With PBEsol on r²SCAN+rVV10 geometries, we obtain for a wurtzite Al0.67Sc0.33N(0001) thin-film capacitor with its top and bottom Mo(110) electrodes shorted together (8 cation planes thick, ordered alloy with zigzag chains of the rarer cation, bcc Mo strained to fit the film, abrupt single-domain model, with Sc in place of all the outermost cations at its top interface, polarized toward the top interface) (remark: not checked against measurements) an out-of-plane internal field E_int in the film (positive if parallel to the polarization) of 6.5 MV/cm.
Calculations on an In atom (bonded to 5 O; 3.88 Å from the defect) at interstitial H (charge -1; as H on metal; nearest metals Zn at 1.8 Å, In at 1.9 Å, In at 2.9 Å, In at 3.3 Å and In at 3.4 Å) in amorphous phase of In-Ga-Zn-O with 10:1:1 cation stoichiometry with DFT (r2SCAN) (remark: such values missed their lab check, which had only other elements; a learned potential made the glass; the structure isn't a minimum in HSE06; usually not the lowest form at this charge) yield a ¹¹⁵In nuclear quadrupole coupling constant (C_Q) of 185 MHz and an asymmetry parameter η of the electric field gradient tensor of 0.36.
With RPBE on r²SCAN geometries, we obtain for Cd diffusion by exchange with a vacancy in Ti2N (P42/mnm) (replacing titanium, with a titanium-site vacancy as its partner) (remark: not checked against measurements; the host rearranges differently round the pair and the lone vacancy) an impurity–vacancy binding energy (positive if attractive) of 1.06 eV.
Calculations on an isolated Ru atom on a single MoTe2 layer with r²SCAN+rVV10 (remark: this method missed its lab check on barriers; the adatom is metastable, as it's lower once it enters or rearranges the surface) yield a lowest hopping diffusion barrier of 0.887 eV.
Calculations on an O atom (bonded to 4 In; 2.36 Å from the defect) at interstitial H (charge -1; as a hydroxyl; nearest metals Ga at 2.4 Å, In at 2.6 Å, In at 2.7 Å, In at 2.8 Å and In at 2.9 Å) in a-InGaO (In:Ga = 3:1) with HSE06 on r²SCAN geometries (remark: such values missed their lab check; a learned potential made the glass; metals trap two of the electrons, and in HSE06 such forms are almost never as stable as charge +1; includes a lasting rearrangement of the glass) yield a ¹⁷O NMR quadrupolar coupling parameter C_Q of 2.61 MHz.
Calculations on a Si dangling bond (backed by three Si, a centre of the Pb family) with added O near the interface of SiO2 on Si0.75Ge0.25(110) strained to Si (0.8 Å into the Si0.75Ge0.25 from interface 2) with HISS (remark: one site in one model; the site was built around H, so may be tight; a lower structure may be missing; the passivant also bonds to other atoms; the defect moves or rebonds away from this site; not checked against measurements) yield a final-minus-initial energy of the passivation reaction, exchanging atoms with molecular O2, at EF = Ev + Eg/2 of Si0.75Ge0.25 of -3.29 eV and a passivation reaction energy (negative if exothermic) from H2O, releasing H2 (Fermi level at mid-gap of Si0.75Ge0.25) of -0.53 eV.
Calculations on an O atom (bonded to 1 O at 1.30 Å and 1 Hf at 2.31 Å with an angle of 112°; 1.7 Å from the defect's centre; 1.2 Å into the amorphous InGaZnO4 from the interface) at a Ga vacancy with added 2 H (charge +2; spin moment 1 μB; 2.3 Å into the amorphous InGaZnO4 from the interface) in a stack of amorphous HfO2/amorphous InGaZnO4 heterostructure with hybrid DFT (HSE06) (remark: one small model of the interface; includes a wider rearrangement of the stack; atoms move off their sites) yield a ground-state O partial charge from intrinsic atomic orbitals of -0.22 e.
Calculations on the gas-phase dissociation Zn(Me-amd) → Zn + Me-amd (Me-amd: N,N'-dimethylacetamidinato) with CCSD(T)//ωB97X-D3(BJ) (remark: not checked against measurements) yield a D_0 of 1.40 eV.
With rev-vdW-DF2, we obtain for one I atom filling a monovacancy 2.3 Å beneath the Ru(10-11) surface an I height above the topmost atoms of the clean surface of -2.16 Å, a Δr(I) relative to the lattice site of 0.12 Å, a minimum I–Ru interatomic distance of 2.65 Å, a Bader effective charge of I of 0.23 e and a largest shift in a host atom's position of 0.20 Å.
With r²SCAN ΔSCF on r²SCAN+rVV10 geometries, we obtain for an I atom (bonded to 3 Pd of the surface; one of 2 alike) of reacted SiH2I2 (split into SiH (on Pd), H (on Pd) and 2 × I (on Pd)) on bare Pd(111) (coverage 0.95 per nm²) (remark: not checked against measurements; other products may be lower) an I 3d5/2 BE shift (after adding the work function of the surface without adsorbates, reference: I attached to Si in SiH2I2 vapor) of -2.13 eV, an I 3d5/2 BE shift, initial-state part (adsorbate-free surface WF added, reference: I bonded to Si in gas-phase SiH2I2) of 1.13 eV and an electronic relaxation part of the work-function-corrected iodine 3d5/2 XPS shift vs. I attached to Si in SiH2I2 vapour (Φ of the adsorbate-free surface added) of -3.26 eV.
With PBEsol ΔSCF on r²SCAN+rVV10 geometries, we obtain for an Al atom (bonded to 2 C, and to F of the surface) of intact adsorbed AlEt3 on fluorinated (-111) surface of monoclinic HfO2 with 18.3 F atoms per nm² (adsorbed at a surface density of 0.76 × 10¹⁴ per cm²) (remark: its lab check passed, but had no case like this; the surface is metastable, as it has a lower form; partly dissociated, with a bond stretched by over 18%; its calibration, in a metal, may not carry over; a bond of the surface opens) an Al 2p3/2 binding energy (referenced to the vacuum level of the adsorbate-free surface, calibrated to one measured line) of 79.96 eV.
Calculations on Mg migration by the interstitial mechanism in IrO2 (P42/mnm) with DFT (r2SCAN) (remark: a structure wasn't relaxed in its final electronic state) yield a QB(Mg, TS) from Bader charge analysis of 1.72 e, a magnetic moment of Mg at the transition state of 0 μB, a relaxation volume at the saddle point of 11.0 Å^3 and a shortest Mg-O interatomic distance at the saddle point of 1.92 Å.